First-principles data

TiIr3O8 (Cmmm), uniaxial strain ∥ [001]: +1% by DFT-PBEsol => lattice constant a 6.364 Å, lattice constant b 6.393 Å, lattice constant c 6.271 Å, density 9.797 g/cm³, mean distance to the nearest neighbour 1.961 Å, shortest distance from Ti to its first shell of neighbours 1.959 Å
CaZrMoO6 (P312) by LAK => mean electron effective mass 2.16 m_e
t-HfO2 by r2SCANh => calculated band gap 6.11 eV; vs experiment: HfO2 (monoclinic, P21/c): band gap = 5.7 eV
W3MoS4Se4 (Pm) by DFT (LDA) => hole mass (harmonic mean over directions) 0.789 m_e